Computed values

- Sc3Ir2PdSn3 (#189): r2SCAN meta-GGA energy of the highest-frequency phonon mode 36 meV